formula & theory & interatomic distance between the central lanthanum atom and the hydrogen atom of the ligand [Å] & interatomic distance between the central lanthanum atom and the chlorine atom of the ligand [Å] & q$_{IAO}$ of the central La [e] & q(La) of the central atom from Bader analysis [e] \\
\hline
gaseous LaHCl2 & PBE0-D3(BJ) & 2.079 & 2.572 & 1.14 & 2.03 \\